DFT results

PBEsol predicts that Tl₂MgSiS₄ (I4̄2m) has an average electron effective mass of 0.29 mₑ.
r2SCAN gives Cd₃Zn₂S₄Se (R3m) an average electron effective mass of 0.15 mₑ.
PBEsol gives CsInS₂ (R3̄m) an average electron effective mass of 0.21 mₑ.
r2SCAN gives Cd₃ZnSTe₃ (P3m1) an average electron effective mass of 0.12 mₑ.
HSE06 predicts that Ga₂AlBAs₄ (P4̄2m) has an average electron effective mass of 0.23 mₑ.
mBJ gives CaAlPO (P6₃mc) an average electron effective mass of 0.40 mₑ.
WC predicts that Li₂AlBS₄ (I4̄) has an average electron effective mass of 0.44 mₑ.
vdW-DF3-opt1 predicts that Pt2Se2ClF3 (P1) (remark: doubtful) has an average electron effective mass of 0.83 mₑ.
r2SCAN gives Sn3Se2I2 (C2/m) an average electron effective mass of 0.32 mₑ.
PBEsol predicts that MgPb₂Sn₂Te₅ (Imm2) (remark: doubtful: the gap is so narrow that the bands may be inverted) has an average electron effective mass of 0.21 mₑ.
PBEsol predicts that YTlSe₂ (P6₃/mmc) (remark: doubtful) has an average electron effective mass of 0.67 mₑ.
AM05 gives Cu₃TaSeS₂Te (Cm) (remark: doubtful) an average electron effective mass of 1.07 mₑ.
LDA predicts that Ca₃HgZn₂Te₆ (P3m1) has an average electron effective mass of 0.10 mₑ.
r2SCAN gives BeZn₃S₄ (P4̄m2) an average electron effective mass of 0.24 mₑ.
HISS gives Sr₂CN₂F₂ (P3̄m1) an average electron effective mass of 0.63 mₑ.
HSE06 gives Pb₄CdS₃Se₂ (I4mm) an average electron effective mass of 0.21 mₑ.
PBEsol+D3 predicts that KGeSb (P6₃mc) (remark: doubtful) has an average electron effective mass of 0.24 mₑ.
SOGGA gives GaAl₂BN₄ (I4̄) an average electron effective mass of 0.46 mₑ.
r²SCAN+D4 predicts that Ba₂MgAl₂O₆ (R3̄m) has an average electron effective mass of 0.41 mₑ.
PBEsol+D3(BJ)+U predicts that Mg₂CdZnTe₄ (I4̄2m) has an average electron effective mass of 0.13 mₑ.
WC predicts that NaInSTe (Cc) has an average electron effective mass of 0.22 mₑ.
r2SCAN gives AlIn₆GaN₈ (P3m1) an average electron effective mass of 0.06 mₑ.
BLYP predicts that ZrRhBi (F4̄3m) has an average electron effective mass of 0.28 mₑ.
PBEsol+D3 gives RbGeAs (P3m1) (remark: doubtful: the gap is so narrow that the bands may be inverted) an average electron effective mass of 0.53 mₑ.